In-site-doped InGaZnO4 (R3m, Ge/(Ge + In) = 6.25 at.%, N_Ge = 7.7×10²⁰ cm⁻³), host crystal with unmixed Ga and Zn layers at its undoped r2SCAN lattice constants, regularly spaced neutral dopants, without spin-orbit effects; TASK on r2SCAN geometries (remark: not checked against measurements); no. of mobile electrons per dopant atom 1
crystalline Si3Ge (P-4m2) with 2.5×10²⁰ cm⁻³ of Sb impurities at 0.694% Si-site occupancy, ordered alloy, periodic array of neutral dopants, site beside 2 Si and 2 Ge, at the undoped r2SCAN lattice, site symmetry mm2, no spin-orbit coupling; r2SCAN (remark: not checked against measurements; another form is close in energy, and other methods may prefer it); no. of mobile electrons per dopant atom 1
Zn-site-doped InGaZnO4 (R3m, Lu/(Lu + Zn) = 6.25 at.%, N_Lu = 7.7×10²⁰ cm⁻³), host crystal with unmixed Ga and Zn layers at its undoped r2SCAN lattice constants, regularly spaced neutral dopants, without spin-orbit effects; TASK on r2SCAN geometries (remark: not checked against measurements); no. of mobile electrons per dopant atom 1
3C-SiC (F-43m) containing 3.0×10²¹ cm⁻³ of substitutional Sb_Si (6.25% of the Si sublattice), periodically doped with neutral impurities, r2SCAN cell parameters from before doping, excluding SOC; HSE06 on r2SCAN geometries (remark: not checked against measurements); no. of mobile electrons per dopant atom 1; calculated band gap of the pristine host 2.223 eV
SiGe (F-43m) with P on 3.12% of the Ge sites (7.3×10²⁰ cm⁻³), ordered alloy, periodic array of neutral dopants, at the undoped r2SCAN lattice, no spin-orbit coupling; LAK on r2SCAN geometries (remark: not checked against measurements); no. of mobile electrons per dopant atom 1
P63mc phase of GaN incorporating 2.7×10²¹ Ge atoms per cm³ in place of 6.25% of its Ga atoms, periodically doped with neutral impurities, r2SCAN cell parameters from before doping, excluding SOC; r2SCAN (remark: not checked against measurements); no. of mobile electrons per dopant atom 1
crystalline Si3Ge (P-4m2) with 2.5×10²⁰ cm⁻³ of Bi impurities at 2.08% Ge-site occupancy, atomically ordered alloy, neutral dopants on a regular lattice, r2SCAN cell of the dopant-free crystal, SOC off; TASK on r2SCAN geometries (remark: not checked against measurements); no. of mobile electrons per dopant atom 1
SnO2 (P42/mnm) heavily doped with H to 1.1×10²¹ cm⁻³ (2.08% substitution of O), periodically doped with neutral impurities, r2SCAN cell parameters from before doping, excluding SOC; HSE06 on r2SCAN geometries (remark: not checked against measurements); no. of mobile electrons per dopant atom 1; calculated band gap of the pristine host 2.828 eV
Cl-substituted beta-Ga2O3 (C2/m, O-site fraction 1.67%, dopant concentration 9.5×10²⁰ cm⁻³), periodic array of neutral dopants, site beside 3 Ga (1 of them tetrahedral), at the undoped r2SCAN lattice, no spin-orbit coupling; HSE06 on r2SCAN geometries (remark: not checked against measurements); no. of mobile electrons per dopant atom 1; calculated band gap of the pristine host 4.151 eV
F-43m GaAs host with tellurium incorporated at 3.7% of the arsenic lattice positions (8.1×10²⁰ cm⁻³), periodically doped with neutral impurities, r2SCAN cell parameters from before doping, excluding SOC; HSE06 on r2SCAN geometries (remark: not checked against measurements); no. of mobile electrons per dopant atom 1; calculated band gap of the pristine host 1.318 eV
P63mc phase of ZnO incorporating 1.2×10²¹ Hf atoms per cm³ in place of 2.78% of its Zn atoms, periodically doped with neutral impurities, r2SCAN cell parameters from before doping, excluding SOC; r2SCAN (remark: not checked against measurements); no. of mobile electrons per dopant atom 2
P63mc phase of ZnO incorporating 1.2×10²¹ H atoms per cm³ in place of 2.78% of its O atoms, non-SOC calculation, ordered array of charge-neutral dopants, undoped r2SCAN cell parameters, dopant point group 3m; HSE06 on r2SCAN geometries (remark: not checked against measurements; another form is close in energy, and other methods may prefer it); no. of mobile electrons per dopant atom 1
P63mc phase of ZnO incorporating 1.2×10²¹ Si atoms per cm³ in place of 2.78% of its Zn atoms, periodically doped with neutral impurities, r2SCAN cell parameters from before doping, excluding SOC; r2SCAN (remark: not checked against measurements); no. of mobile electrons per dopant atom 2
4H-SiC (P63mc) with Bi on 2.08% of the C sites (1.0×10²¹ cm⁻³), periodic array of neutral dopants, site beside 4 Si (hexagonal), at the undoped r2SCAN lattice, site symmetry 3m, no spin-orbit coupling; r2SCAN (remark: not checked against measurements; another form is close in energy, and other methods may prefer it; one dopant per cell can't show mixed charge states); no. of mobile electrons per dopant atom 1
P63mc phase of ZnO incorporating 1.2×10²¹ Ga atoms per cm³ in place of 2.78% of its Zn atoms, periodically doped with neutral impurities, r2SCAN cell parameters from before doping, excluding SOC; LAK on r2SCAN geometries (remark: not checked against measurements); no. of mobile electrons per dopant atom 1
Sn-substituted beta-Ga2O3 (C2/m, Ga-site fraction 1.67%, dopant concentration 6.3×10²⁰ cm⁻³), neutral dopants periodically arranged on Cs sites with 6-fold oxygen coordination, undoped lattice constants from r2SCAN, SOC omitted; TASK on r2SCAN geometries (remark: not checked against measurements); no. of mobile electrons per dopant atom 1